Computed values

Crystal  Case  Functional  Remark  Hirshfeld spin population on each hydroxo ligand
gaseous HfF2(OH)2⁻  doublet, anion of: difluorodihydroxohafnium  ωB97X-D3(BJ)  the ion is at best metastable  0.02